First-principles data

DFT-PBE run on Ta10Ge3Si3 (space group Fmm2), +2% uniaxial strain along [100] finished: V/N = 16.6 Å³ per atom
PBEsol+D3 run on InGaPAs (space group P3m1) finished: V/N = 23.8 Å³ per atom
SevenNet-l3i5 (machine-learned potential) run on MoAl2 (space group I4_1/amd) finished: V/N = 15.3 Å³ per atom
SevenNet-l3i5 (machine-learned potential) run on La2YLuO6 (space group P3m1), (0001) plane strained biaxially by -3% finished: V/N = 14.6 Å³ per atom
DFT-PBE run on Ba2TiTaO6 (space group P4/mmm), (001) plane strained biaxially by -2% finished: V/N = 13.3 Å³ per atom
PBEsol+D3 run on Mg3Cd4SeTe6 (space group Cm) finished: V/N = 31.7 Å³ per atom
GFN1-xTB (tight binding) run on Mo2SSe3 (space group P-3m1), P-3m1 ordering, 20% unlike pairs (remark: doubtful: it relaxed to a cell whose proportions differ from the given one's by over 8%) finished: V/N = 19.6 Å³ per atom
PET-MAD-S 1.6 (machine-learned potential) run on Nb8AsP7 (space group C2), (001) plane strained biaxially by +0.75% finished: V/N = 16.4 Å³ per atom
DFT-PBEsol run on MnFePd6 (space group P4/mmm), (001) plane strained biaxially by -1.5% finished: V/N = 14.0 Å³ per atom
DFT-PBEsol run on CdHgTe2 (space group P3m1), at 4 GPa finished: V/N = 31.6 Å³ per atom
MACE-MPA-0 (machine-learned potential) run on SrPbRu2O6 (space group Amm2) finished: V/N = 12.7 Å³ per atom
PET-OMAD-S (machine-learned potential) run on TiNi2AuZn2 (space group P4mm), -1.6% biaxial strain in the (100) plane finished: V/N = 13.2 Å³ per atom